Calculated properties

crystal & case & method & E_vac − E_F [eV] \\
\hline
bare TiN(100) & full inhibitor layer of 2,2,6,6-tetramethyl-3,5-heptanedione (enol) (bound by Hthd → C11H19O2* + ½ H2), 1.78 nm² cell, 1.7 molecules per nm² & r²SCAN+rVV10 & 2.55 \\